Calculated properties

crystal	system	method	remark	Fermi level with the valence band maximum set to zero [eV]	electron optical mass [mₑ]	ħω_p [eV]
BP (F-43m) with Te on 6.25% of the P sites (2.7×10²¹ cm⁻³)	periodic array of neutral dopants, at the undoped r2SCAN lattice, no spin-orbit coupling	HSE06 on r2SCAN geometries	this method missed its lab check	2.302	0.427	2.94